Task: estimate the PET-OMat-S+D3(BJ) (machine-learned potential) result for Sb₅As₃Se₁₂ (Pm).
Answer: formation energy per atom -0.19 eV/atom

Task: estimate the PET-MAD-S 1.6 (machine-learned potential) result for a neutral sulfur-site vacancy (V_S) (3-fold site) in CuSbS₂ (P1̄) (32-atom cell, chemical potentials of the pure elements).
Answer: defect formation enthalpy ΔHf 2.22 eV

Q: What does r2SCAN give for the (112̄0) surface of Mg₄Pd₂GaAl (P6̄m2) (film 4.4 angstroms in thickness) (remark: doubtful)?
A: The density of electronic states g(E) within roughly 0.2 eV on either side of the Fermi level is 0.696 states/eV per atom.

Q: What does AM05 give for Co₈InGaAl₆ (Fmmm) (remark: doubtful: it includes the strain energy of another functional's geometry)?
A: The excess enthalpy over a mechanical mixture of Pmmm Co₄GaAl₃ and Pmmm Co₄InAl₃ is 9.324 meV/atom.

Q: What does r2SCAN give for a neutral sodium-site vacancy (V_Na) in K₂NaI₃ (Immm) (periodic cell with 30 atoms) (remark: doubtful: the moment doesn't fit the electron count, so bands are partly filled on this k-mesh)?
A: The M_tot per cell is 0.535 μB and the largest atomic spin magnetic moment is 0.052 μB.

Q: What does PBEsol give for the (100) surface of orthorhombic TbCoO₃ (film 5.5 angstroms in thickness)?
A: The density of electronic states g(E) within roughly 0.2 eV on either side of the Fermi level is 1.378 states/eV per atom, the DOS spin polarization near EF is -98.23 % and the largest atomic spin magnetic moment is 5.994 μB.

Task: estimate the r2SCAN+rVV10 result for WMnPd₁₄ (P4/mmm).
Answer: density of electronic states g(E) within roughly 0.4 eV on either side of the Fermi level 0.957 states/eV per atom, DOS spin polarization near EF -2.51 % and largest atomic spin magnetic moment 4.215 μB

Q: What does PBEsol give for Ta₂NbSiC₄ (P3m1)?
A: The K0 is 213 GPa.

Task: estimate the r2SCAN result for CaMg3Al8 (P3m1).
Answer: density of electronic states g(E) within roughly 0.4 eV on either side of the Fermi level 0.409 states/eV per atom

Q: What does rVV10 give for Fe₄MnSi₇ (I4/mmm) (middle one of the dopant pairs) (remark: doubtful: it includes the strain energy of another functional's geometry)?
A: The defect–defect interaction energy (negative if attractive) is 0.486 eV.

Task: estimate the HSE06+D3(BJ) result for a sheet of SbSe2 (R-3m) (4 layers).
Answer: density of electronic states g(E) within roughly 0.2 eV on either side of the Fermi level 0.563 states/eV per atom

Task: estimate the PET-OMat-S (machine-learned potential) result for a gallium-for-mercury substitution (Ga_Hg) (site 1 of 2) in MgHg₂Zn₂Te₅ (R3m) (1 of 8 replaced).
Answer: substitution energy -0.18 eV